{"formula": "ZnMnTe2", "sg": "P-3m1, #164", "xc": "DFT-LDA", "remark": "not the ground state", "magnetic moment [μB/atom]": 1.2}
{"formula": "β-MnO2", "xc": "vdW-DF", "remark": "not the ground state", "magnetic moment [μB/atom]": 1.0}
{"formula": "CuOsCa2O6", "sg": "Fm-3m", "xc": "DFT (PBE)", "magnetic moment [μB/atom]": 0.3}
{"formula": "Sr2TiCrO6", "sg": "P4/mmm, #123", "xc": "DFT (PBEsol)", "magnetic moment [μB/atom]": 0.2}
{"formula": "D019 Fe3Ge", "sg": "P63/mmc, #194", "xc": "DFT (PBEsol)", "magnetic moment [μB/atom]": 1.6, "experiment": "saturation moment per atom 1.65 μB (Ni3Sn type (D019), extrapolated to 0 K)"}
{"formula": "Be3Mn", "sg": "Pm-3m, #221", "xc": "DFT (PBEsol)", "magnetic moment [μB/atom]": 0.2}
{"formula": "MnPtSb", "sg": "F-43m", "xc": "DFT (PBEsol)", "magnetic moment [μB/atom]": 1.3, "experiment": "saturation moment per atom 1.38 μB (C1b, 0 K, slowly cooled from 850 C, ordered)"}
{"formula": "KNaNiF4", "sg": "I4mm, #107", "case": "ε_[110] = -2%, uniaxial", "xc": "PW91", "magnetic moment [μB/atom]": 0.3}